Simulation summary

binary-encounter-Bethe (BEB) theory on Hartree-Fock orbitals with an ωB97M-V threshold predicts that gaseous Ga(NHMe)3 (name: tris(methylamido)gallium) (remark: this method missed its lab check) has a peak total electron-impact ionization cross section of 18.6 Å².
binary-encounter-Bethe (BEB) theory on G0W0 levels//ωB97X-D3(BJ) predicts that gaseous TaCl5 (name: tantalum pentachloride) (remark: not checked against measurements) has a peak total electron-impact ionization cross section of 21.0 Å² and an electron energy at the peak of the ionization cross section of 69 eV.